| Compound | Space group | Method | Result |
|---|---|---|---|
| Ca2LaHf6N9 | P-31m | r2SCAN | surface energy for the energetically favored orientation and termination 1.36 J m-2 |
| Ti10Si3B17 | P-3m1 | r2SCAN | surface energy for the energetically favored orientation and termination 0.53 J m-2; electron work function for the energetically most favorable surface orientation and termination 4.89 eV; Si fraction of the lowest-energy surface in top view 98 % |
| Sr3La4O3 | I4/mmm | r2SCAN+rVV10 | surface energy for the energetically favored orientation and termination 0.66 J m-2; electron work function for the energetically most favorable surface orientation and termination 3.01 eV |
| Sc8C3N | R-3m | r2SCAN | surface energy for the energetically favored orientation and termination 1.31 J m-2; electron work function for the energetically most favorable surface orientation and termination 4.29 eV |
| La2GaN2 | P21/m | r2SCAN | surface energy for the energetically favored orientation and termination 0.62 J m-2; electron work function for the energetically most favorable surface orientation and termination 2.28 eV |
| RbSc4S6 | P21/m | r2SCAN | surface energy for the energetically favored orientation and termination 0.28 J m-2; electron work function for the energetically most favorable surface orientation and termination 0.90 eV |
| Sc5GeS4 | I4/m | r2SCAN | surface energy for the energetically favored orientation and termination 0.67 J m-2; electron work function for the energetically most favorable surface orientation and termination 3.06 eV |
| Lu2Ti2O5Se2 | I4/mmm | r2SCAN | surface energy for the energetically favored orientation and termination 0.09 J m-2 |